Computed values

ReAlPb (I4mm) was studied in PET-OMat-S (machine-learned potential), where its stiffness matrix element C44 equals 90.37 GPa, its isotropic Poisson ratio (VRH) equals 0.216, its vL (polycrystal) equals 4.161 km/s, its polycrystalline transverse sound velocity equals 2.504 km/s and its elastic-constant Debye temperature TD equals 314.0 K.
Within RPA@r2SCAN, CInLi (F-43m) is found to have an E_f of 0.3 eV/atom.
AgAl2Co2 (Cm) was studied in PBEsol+DMFT, where its long-time d-shell moment in the paramagnet (maximum over sites) equals 0.573 μB, its largest instantaneous d-electron local moment equals 1.502 μB and its quasiparticle mass renormalization equals 1.782.
Cd2FN (I4_1/amd) was studied in GGA-PBEsol, where its E_f equals -0.5 eV/atom.
L10 CoPt (P4/mmm) (-2% axial strain in the [001] direction) was studied in MEAM (force field), where its min. optical phonon freq. at Γ (imag. as negative) equals 182.8 1/cm.
AlIn2P3 (C222_1) was studied in PET-OMat-S (machine-learned potential), where its E_f equals -0.4 eV/atom.
Within GGA-PBEsol, Ta2Ti4W3 (P-3m1) is found to have an E_f of 0.0 eV/atom.
Within optB88-vdW, HfSeTe (P3m1) (+1.2% axial strain in the [11-20] direction) is found to have a density of states within about 0.2 eV of the Fermi energy of 0.192 states/eV per atom.
AgH6NaPt (P312) was studied in HSE, where its volume per atom equals 12 Å^3/atom.
Ir7Ni (Fm-3m) was studied in HSE, where its net magnetization equals 0.4 μB/atom.
Within WC, B4Mo3 (Immm) is found to have an E_f of -0.5 eV/atom.
Within HSE, AgF2K (R-3m) is found to have a volume per atom of 23 Å^3/atom.